cleavage of the Hf-O bond in HfF3-OSi(OH)3 (a model cluster for Hf silicate) by aqueous H3PO4, pathway other than the lowest located, new ligand first coordinates at the metal center, 3 additional waters treated explicitly, 1 molar etchant
functional: ωB97M-V/SMD//B3LYP-D4
remark: this method missed its lab check; the metal has fewer neighbors than in many solids, so may react far more easily than its film; the metal may hold too few waters; ωB97M-V's barriers on metals are below measured ones; forms with a further bridge, which can be much lower, were left out
overall free-energy barrier ΔG‡ (25 °C, largest climb from the reactants or any earlier minimum): 35.8 kJ/mol

the aqueous cleavage of the Al-O bond of AlCl2(H2O)-OAl(OH)2(H2O) (a cluster model of Al2O3) by H2O2 (keeping its O-O bond), 3 further explicit waters, etchant at 1 mol/L, an alternative to the lowest path found, a path on which the metal first binds the new group
functional: LC-ωPBE-D3(BJ)/SMD//B3LYP-D4
remark: this method missed its lab check; the metal has fewer neighbors than in many solids, so may react far more easily than its film; the metal may hold too few waters; ωB97M-V's barriers on metals are below measured ones; forms with a further bridge, which can be much lower, were left out
overall free-energy barrier ΔG‡ (25 °C, largest climb from the reactants or any earlier minimum): 58.6 kJ/mol

solution-phase oxidation by HO2⁻ of the Ge–Si linkage in Ge(SiH3)(OH)F–SiH3 (a cluster mimicking SiGe, with water as solvent), explicit solvation by 3 extra waters, 1 molar etchant, oxidation in more than one elementary step
functional: PBE0-D3(BJ)/SMD//B3LYP-D4
remark: this method missed its lab check; ωB97M-V's barriers for Ge and SiGe are far above those from measured etch rates
ΔG‡ at 25 °C (maximum rise in G from the reactants or any prior on- or off-path minimum): 38.3 kJ/mol
log10 k (Eyring, per bond, k in s⁻¹, 25 °C, 1 M etchant): 6.1

Ge–O bond cleavage in Ge(OH)3-OSiH3 (a cluster model of SiGe oxide) by H3PO4 in aqueous solution, 2 extra explicit H2O, [etchant] = 1 M, associative alternative to the lowest pathway found
functional: ωB97M-V/C-PCM//B3LYP-D4
remark: this method missed its lab check
overall free-energy barrier ΔG‡ (25 °C, largest climb from the reactants or any earlier minimum): 55.8 kJ/mol

aqueous oxidation of the Ge-Ge bond of Ge(OGeH3)3-GeH3 (a cluster model of germanium under its native oxide) by HO2⁻, explicit solvation by 3 extra waters, 1 molar etchant, oxidation in more than one elementary step
functional: r²SCAN-D4/SMD//B3LYP-D4
remark: this method missed its lab check; ωB97M-V's barriers for Ge and SiGe are far above those from measured etch rates
overall free-energy barrier ΔG‡ (25 °C, largest climb from the reactants or any earlier minimum): 23.1 kJ/mol
log10 k (Eyring, per bond, k in s⁻¹, 25 °C, 1 M etchant): 8.7

aqueous acid hydrolysis of the Si-H bond of Si(SiH3)F2-H, a cluster model of silicon, with H3O⁺, explicit solvation by 3 further H2O, 1 mol dm⁻³ etchant, by an associative mechanism
functional: ωB97M-V/C-PCM//B3LYP-D4
remark: this method missed its lab check; probably too high, as the hydronium must stay beside the bond
overall free-energy barrier ΔG‡ (25 °C, largest climb from the reactants or any earlier minimum): 115.7 kJ/mol
log10 k (Eyring, per bond, k in s⁻¹, 25 °C, 1 M etchant): -7.5

acid hydrolysis of the Ge-Ge bond of GeH(GeH3)(OH)-GeH3 with H3O⁺ in aqueous solution (germanium cluster model), with 3 extra water molecules treated explicitly, 1 mol L⁻¹ etchant, direct pathway involving no adduct
functional: ωB97M-V/SMD//B3LYP-D4
remark: this method missed its lab check; probably too high, as the hydronium must stay beside the bond; ωB97M-V's barriers for Ge and SiGe are far above those from measured etch rates
overall free-energy barrier ΔG‡ (25 °C, largest climb from the reactants or any earlier minimum): 168.7 kJ/mol
log10 k (Eyring, per bond, k in s⁻¹, 25 °C, 1 M etchant): -16.8
common logarithm of the per-bond second-order rate constant k_2 in L mol⁻¹ s⁻¹ (Eyring theory, 25 °C, infinite dilution): -16.8

the aqueous cleavage of the Si-H bond of SiH(GeH3)2-H (a cluster model of SiGe) by F⁻ with NH4⁺, 3 further explicit waters, etchant at 1 mol/L, its parts already together, associative path
functional: PBE0-D3(BJ)/SMD//B3LYP-D4
remark: this method missed its lab check
overall free-energy barrier ΔG‡ (25 °C, largest climb from the reactants or any earlier minimum): 93.4 kJ/mol
base-10 logarithm of the per-bond Eyring rate in s⁻¹ at 25 °C and a pre-associated etchant concentration of 1 mol L⁻¹: -3.6

aqueous cleavage of the Si-O bond of Si(OH)2-O in the ring Si(OH)2O(SiH2O)4 (a cluster model of SiO2) by HF with H3PO4, 3 additional explicit water molecules, 1 M preassociated etchant, associative pathway
functional: r²SCAN-D4/SMD//B3LYP-D4
remark: this method missed its lab check
overall free-energy barrier ΔG‡ (25 °C, largest climb from the reactants or any earlier minimum): 36.5 kJ/mol
base-10 logarithm of the per-bond Eyring rate in s⁻¹ at 25 °C and a pre-associated etchant concentration of 1 mol L⁻¹: 6.4

aqueous cleavage of the Si-O bond of Si-OH at a bridgehead of the cage Si(OSiH2O)3SiH (a cluster model of SiO2) by water (helped by H3PO4), 3 extra explicit H2O, [etchant] = 1 M, associative alternative to the lowest pathway found
functional: PBE0-D3(BJ)/SMD//B3LYP-D4
remark: this method missed its lab check
overall free-energy barrier ΔG‡ (25 °C, largest climb from the reactants or any earlier minimum): 76.7 kJ/mol

oxidative attack of aqueous H2O2, together with NH3, on the Ge–Si bond of the SiGe model cluster Ge(OH)3-SiH3, 3 additional explicit water molecules, 1 M preassociated etchant, stepwise oxidation
functional: ωB97M-V/C-PCM//B3LYP-D4
remark: this method missed its lab check; ωB97M-V's barriers for Ge and SiGe are far above those from measured etch rates
overall free-energy barrier ΔG‡ (25 °C, largest climb from the reactants or any earlier minimum): 66.2 kJ/mol
base-10 logarithm of the per-bond Eyring rate in s⁻¹ at 25 °C and a pre-associated etchant concentration of 1 mol L⁻¹: 1.2

F⁻-induced Si–O bond scission in the SiO2 model cluster Si(OSiH3)(OH)2-OSiH3 in water, explicit solvation by 2 further H2O, 1 mol dm⁻³ etchant, by an associative mechanism
functional: LC-ωPBE-D3(BJ)/SMD//B3LYP-D4
remark: this method missed its lab check
overall free-energy barrier ΔG‡ (25 °C, largest climb from the reactants or any earlier minimum): 61.5 kJ/mol
log10 k (Eyring, per bond, k in s⁻¹, 25 °C, 1 M etchant): 2.0

Zr-O bond-breaking step in the wet etch of Zr(OSiH3)2(OH)-OSiH3 (cluster model of Zr silicate) by aqueous H2O2 (O-O bond retained), microsolvated by 3 extra waters, 1 mol/L etchant, metal binds the entering ligand first
functional: ωB97M-V/SMD//B3LYP-D4
remark: this method missed its lab check; the metal has fewer neighbors than in many solids, so may react far more easily than its film; the metal may hold too few waters; ωB97M-V's barriers on metals are below measured ones; forms with a further bridge, which can be much lower, were left out
overall free-energy barrier ΔG‡ (25 °C, largest climb from the reactants or any earlier minimum): 36.7 kJ/mol
log10 k (Eyring, per bond, k in s⁻¹, 25 °C, 1 M etchant): 6.4

Si–O bond cleavage in Si(OSiH3)3-OH (a cluster model of SiO2) by NH3 in aqueous solution, 3 extra explicit H2O, [etchant] = 1 M, associative alternative to the lowest pathway found
functional: LC-ωPBE-D3(BJ)/SMD//B3LYP-D4
remark: this method missed its lab check
overall free-energy barrier ΔG‡ (25 °C, largest climb from the reactants or any earlier minimum): 131.1 kJ/mol

wet-etch step in which aqueous OH⁻ and N(CH3)4⁺ together break the Ge-Si bond of the SiGe model GeH2(OH)-SiH3, microsolvated by 3 additional waters, 1 M etchant with its components preassociated, direct no-adduct channel other than the lowest identified
functional: ωB97M-V/C-PCM//B3LYP-D4
remark: this method missed its lab check; ωB97M-V's barriers for Ge and SiGe are far above those from measured etch rates
overall free-energy barrier ΔG‡ (25 °C, largest climb from the reactants or any earlier minimum): 75.8 kJ/mol

reaction in which aqueous H2O2 retains its O–O bond while splitting the Sn–N bond of a SnF3-NHSn(OH)3 cluster mimicking an oxidized tin nitride surface, microsolvated by 3 extra waters, 1 mol/L etchant, metal binds the entering ligand first
functional: ωB97M-V/SMD//B3LYP-D4
remark: this method missed its lab check; the metal has fewer neighbors than in many solids, so may react far more easily than its film; the metal may hold too few waters; ωB97M-V's barriers on metals are below measured ones; forms with a further bridge, which can be much lower, were left out
overall free-energy barrier ΔG‡ (25 °C, largest climb from the reactants or any earlier minimum): 81.8 kJ/mol
log10 k (Eyring, per bond, k in s⁻¹, 25 °C, 1 M etchant): -1.5

Ge-O bond breaking by H2O2(aq), without O-O scission, in SiGe modeled as a GeH(SiH3)2-OH cluster, with 3 extra water molecules treated explicitly, 1 mol L⁻¹ etchant, direct pathway involving no adduct
functional: ωB97M-V/SMD//B3LYP-D4
remark: this method missed its lab check
overall free-energy barrier ΔG‡ (25 °C, largest climb from the reactants or any earlier minimum): 87.7 kJ/mol
log10 k (Eyring, per bond, k in s⁻¹, 25 °C, 1 M etchant): -2.6
common logarithm of the per-bond second-order rate constant k_2 in L mol⁻¹ s⁻¹ (Eyring theory, 25 °C, infinite dilution): -2.6

Si–N bond-breaking step in the wet etching of SiCN (modeled by the Si(CH3)2(NH2)-NHSiH3 cluster) by aqueous HF with H3PO4, 3 additional explicit water molecules, 1 M preassociated etchant, associative pathway
functional: r²SCAN-D4/SMD//B3LYP-D4
remark: this method missed its lab check; ωB97M-V's Si-N barriers are far below those from measured etch rates
overall free-energy barrier ΔG‡ (25 °C, largest climb from the reactants or any earlier minimum): 32.4 kJ/mol
base-10 logarithm of the per-bond Eyring rate in s⁻¹ at 25 °C and a pre-associated etchant concentration of 1 mol L⁻¹: 7.1

aqueous Si-Si cleavage reaction between HF and the SiF3-SiH2F cluster model of silicon, 3 extra explicit H2O, [etchant] = 1 M, associative alternative to the lowest pathway found
functional: PBE0-D3(BJ)/SMD//B3LYP-D4
remark: this method missed its lab check
overall free-energy barrier ΔG‡ (25 °C, largest climb from the reactants or any earlier minimum): 112.3 kJ/mol

aqueous H2O2/F⁻ oxidation of the Ge-H bond of GeH3-H, extra explicit H2O: 3, etchant: 1 M and preassociated, oxidation: single-step
functional: r²SCAN-D4/SMD//B3LYP-D4
remark: this method missed its lab check; another saddle is lower in this method; ωB97M-V's barriers for Ge and SiGe are far above those from measured etch rates
overall free-energy barrier ΔG‡ (25 °C, largest climb from the reactants or any earlier minimum): 129.0 kJ/mol
base-10 logarithm of the per-bond Eyring rate in s⁻¹ at 25 °C and a pre-associated etchant concentration of 1 mol L⁻¹: -9.8

ClO⁻ oxidation of the germanium–hydrogen bond of GeH2(GeH3)-H, a cluster representing germanium, in aqueous medium, single-step oxidation in 1 M etchant, 3 extra water molecules treated explicitly
functional: ωB97M-V/SMD//B3LYP-D4
remark: this method missed its lab check; B3LYP-D4 and ωB97M-V disagree, so the saddle may be misplaced; only the oxidant's O transfer was searched, and its Cl transfer may be much faster; ωB97M-V's barriers for Ge and SiGe are far above those from measured etch rates
overall free-energy barrier ΔG‡ (25 °C, largest climb from the reactants or any earlier minimum): 133.8 kJ/mol
log10 k (Eyring, per bond, k in s⁻¹, 25 °C, 1 M etchant): -10.7
common logarithm of the per-bond second-order rate constant k_2 in L mol⁻¹ s⁻¹ (Eyring theory, 25 °C, infinite dilution): -10.7

Si-O bond breaking by H2O2(aq), without O-O scission, in SiO2 modeled as a Si(OSiH3)(OH)2-OSiH3 cluster, 3 extra explicit H2O, [etchant] = 1 M, associative alternative to the lowest pathway found
functional: r²SCAN-D4/SMD//B3LYP-D4
remark: this method missed its lab check
overall free-energy barrier ΔG‡ (25 °C, largest climb from the reactants or any earlier minimum): 77.5 kJ/mol

breaking of the germanium–germanium bond in GeH2(OH)-GeH3 (a molecular model of germanium) by the HF2⁻ anion with the NH4⁺ cation in water, 3 extra explicit H2O, [preassociated etchant] = 1 M, direct route, no adduct
functional: ωB97M-V/SMD//B3LYP-D4
remark: this method missed its lab check; ωB97M-V's barriers for Ge and SiGe are far above those from measured etch rates
overall free-energy barrier ΔG‡ (25 °C, largest climb from the reactants or any earlier minimum): 131.3 kJ/mol
base-10 logarithm of the per-bond Eyring rate in s⁻¹ at 25 °C and a pre-associated etchant concentration of 1 mol L⁻¹: -10.2

the aqueous oxidation of the Si-Ge bond of Si(OH)2F-GeH3 (a cluster model of SiGe) by H2O2, 3 further explicit waters, etchant at 1 mol/L, multistep oxidation
functional: r²SCAN-D4/SMD//B3LYP-D4
remark: this method missed its lab check; ωB97M-V's barriers for Ge and SiGe are far above those from measured etch rates
overall free-energy barrier ΔG‡ (25 °C, largest climb from the reactants or any earlier minimum): 40.1 kJ/mol
log10 k (Eyring, per bond, k in s⁻¹, 25 °C, 1 M etchant): 5.8

aqueous cleavage of the Si-O bond of SiF3-OAl(OH)3⁻ (a cluster model of a silicate of Al) by water (helped by H3PO4), 3 extra explicit H2O, [etchant] = 1 M, associative alternative to the lowest pathway found
functional: ωB97M-V/SMD//B3LYP-D4
remark: this method missed its lab check; the metal has fewer neighbors than in many solids, so may react far more easily than its film; the metal may hold too few waters; forms with a further bridge, which can be much lower, were left out
overall free-energy barrier ΔG‡ (25 °C, largest climb from the reactants or any earlier minimum): 45.9 kJ/mol

aqueous cleavage of the Si-Si bond of SiH2-Si on an edge of a ten-atom silicon cage capped with H, as on a (100) face (a cluster model of silicon), by water (helped by H3PO4), with 3 extra water molecules treated explicitly, 1 mol L⁻¹ etchant, direct pathway involving no adduct
functional: PBE0-D3(BJ)/SMD//B3LYP-D4
remark: this method missed its lab check
overall free-energy barrier ΔG‡ (25 °C, largest climb from the reactants or any earlier minimum): 125.0 kJ/mol
log10 k (Eyring, per bond, k in s⁻¹, 25 °C, 1 M etchant): -9.1

Si-P bond breaking in the cluster SiF3-PH2, modelling phosphorus-doped silicon, by HF2⁻ in aqueous solution, 3 extra explicit H2O, [etchant] = 1 M, associative alternative to the lowest pathway found
functional: LC-ωPBE-D3(BJ)/SMD//B3LYP-D4
remark: this method missed its lab check; rough, as a constrained structure stands in for a saddle
overall free-energy barrier ΔG‡ (25 °C, largest climb from the reactants or any earlier minimum): 38.7 kJ/mol

wet chemical oxidation of the Zn-Se bond in ZnSe (cluster model Zn(OH)(H2O)2-SeH) by aqueous Br2, explicit solvation by 3 extra waters, 1 molar etchant, oxidation in more than one elementary step
functional: LC-ωPBE-D3(BJ)/SMD//B3LYP-D4
remark: this method missed its lab check; the metal has fewer neighbors than in many solids, so may react far more easily than its film; the metal may hold too few waters; ωB97M-V's barriers on metals are below measured ones
overall free-energy barrier ΔG‡ (25 °C, largest climb from the reactants or any earlier minimum): 8.4 kJ/mol
log10 k (Eyring, per bond, k in s⁻¹, 25 °C, 1 M etchant): 11.3

Ti silicate Ti-O scission by HF with H3O⁺ (aqueous, cluster model Ti(OSiH3)2(OH)-OSiH3), 1 M pre-complexed etchant, +3 explicit H2O, new metal-ligand bond forms first
functional: ωB97M-V/SMD//B3LYP-D4
remark: this method missed its lab check; the metal has fewer neighbors than in many solids, so may react far more easily than its film; the metal may hold too few waters; ωB97M-V's barriers on metals are below measured ones; forms with a further bridge, which can be much lower, were left out
overall free-energy barrier ΔG‡ (25 °C, largest climb from the reactants or any earlier minimum): 37.5 kJ/mol
base-10 logarithm of the per-bond Eyring rate in s⁻¹ at 25 °C and a pre-associated etchant concentration of 1 mol L⁻¹: 6.2

Ge–O bond cleavage in Ge(OH)F2-OSiH3 (a cluster model of SiGe oxide) by HF in aqueous solution, explicit solvation by 3 further H2O, 1 mol dm⁻³ etchant, by an associative mechanism
functional: ωB97M-V/C-PCM//B3LYP-D4
remark: this method missed its lab check; another path, with a much lower barrier, may be taken instead
overall free-energy barrier ΔG‡ (25 °C, largest climb from the reactants or any earlier minimum): 38.7 kJ/mol
log10 k (Eyring, per bond, k in s⁻¹, 25 °C, 1 M etchant): 6.0

reaction of NH2O⁻(aq) with the low-k SiOCH model cluster Si(OSiH3)2(OH)-CH3 that cleaves the Si–C bond, extra explicit H2O: 3, etchant: 1 M, path: second alternative to the lowest found, mechanism: associative
functional: PBE0-D3(BJ)/SMD//B3LYP-D4
remark: this method missed its lab check
overall free-energy barrier ΔG‡ (25 °C, largest climb from the reactants or any earlier minimum): 152.1 kJ/mol

aqueous reaction of HF with TiF3-NHTi(OH)3 (a model cluster for the oxidised surface of titanium nitride) that breaks the Ti–N bond, microsolvated by 3 extra waters, 1 mol/L etchant, metal binds the entering ligand first
functional: ωB97M-V/C-PCM//B3LYP-D4
remark: this method missed its lab check; the metal has fewer neighbors than in many solids, so may react far more easily than its film; the metal may hold too few waters; ωB97M-V's barriers on metals are below measured ones; forms with a further bridge, which can be much lower, were left out
overall free-energy barrier ΔG‡ (25 °C, largest climb from the reactants or any earlier minimum): 31.8 kJ/mol
log10 k (Eyring, per bond, k in s⁻¹, 25 °C, 1 M etchant): 7.2